rev-vdW-DF2 gives D022 NbAl$_{3}$ (I4/mmm) a heat of formation of -0.42 eV/atom.